DFT results

| Crystal | Case | Method | Remark | Core-level Zn 2p3/2 binding-energy shift (relative to the substrate's own line) [eV] |
|---|---|---|---|---|
| adsorbate-free wurtzite-type ZnO(10-10) | surface Zn atom (bonded to 3 O, and to N of the adsorbate; 0.1 Å below the adsorbate-free surface's top heavy atom; one of 2 alike) beside the adsorbed product of the step Sn(NMe2)4 → Sn(NMe2)3* + NMe2*, 0.75 nm⁻² coverage | PBEsol ΔSCF on r2SCAN+rVV10 geometries | its lab check passed, but had no case like this; the product may have lower forms | 0.51 |